{"compound": "Ge2SO3", "space_group": "P21, no. 4", "method": "HSE06", "Hill-averaged shear modulus GH [GPa]": 23.28, "Hill Young's modulus EH [GPa]": 52.20, "largest normal-mode wavenumber at the simulation cell's Brillouin-zone center [cm⁻¹]": 950.3, "enthalpy of mixing ΔH_mix from the P41212 end members GeO2 and GeS2 [meV per atom]": 37.48, "νH": 0.121, "vL (polycrystal) [km/s]": 3.941}
{"compound": "HfMoGe", "space_group": "Pnma", "system": "-1% biaxial strain in the (010) plane", "method": "r2SCAN", "lattice parameter a [Å]": 6.909, "length of lattice vector b [Å]": 3.573, "c [Å]": 8.232, "ρ_calc [g cm⁻³]": 11.34, "mean nearest-neighbor separation [Å]": 2.621, "minimum first-shell coordination distance d_min of Mo [Å]": 2.558}
{"compound": "SnHf2SiO8", "space_group": "P2/m", "method": "HSE06", "ρ_calc [g cm⁻³]": 7.785, "mean nearest-neighbor separation [Å]": 1.940, "lattice parameter a [Å]": 4.643, "length of lattice vector b [Å]": 3.099, "c [Å]": 9.369, "lattice angle β of the conventional cell [deg]": 91.53}
{"compound": "LaCoNiP2", "space_group": "I-4m2, no. 119", "method": "LDA", "average DOS within approximately ±0.2 eV of the Fermi level [states/eV per atom]": 1.037, "DOS spin polarization near EF [%]": -11.52, "largest on-site spin moment [μB]": 0.304}
{"compound": "LaSi3Ge2", "space_group": "Imm2, no. 44", "method": "r2SCAN+rVV10", "average DOS within approximately ±0.4 eV of the Fermi level [states/eV per atom]": 0.414}
{"compound": "MgAl2B6", "space_group": "P6/mmm, no. 191", "method": "LDA", "calculated E_gap [eV]": 0.00}
{"compound": "Ta3Co2Cu", "space_group": "P-3m1, no. 164", "method": "HSE06", "remark": "doubtful: it includes the strain energy of another functional's geometry", "E_f [eV per atom]": 0.23}
{"compound": "pyrite-type GeN2", "space_group": "Pa-3, no. 205", "method": "r2SCAN-L", "atomic volume [Å³ per atom]": 8.7}